Computed values

Crystal	Space group	Method	Largest spin moment within a sphere [μB]
Rb2BaNpO5	Immm	r²SCAN+U	1.03
FePd4PtP	P4/mmm	DFT-r2SCAN	3.62